Simulation summary

mBJ predicts that orthorhombic Sr$_{3}$SnTe$_{4}$ (Pmm2, orthorhombic) (+2% uniaxial strain along [001]) has a calculated band gap of 1.17 eV. PBEsol gives trigonal NbTa$_{2}$SiC$_{4}$ (P3m1, trigonal) a calculated band gap of 0.00 eV. GW (G0W0 from r²SCAN) gives hexagonal BaPdS$_{3}$ (P6$_{3}$/mmc, hexagonal) a calculated band gap of 1.13 eV. HSE06 gives CoRh (Pnma) a calculated band gap of 0.00 eV.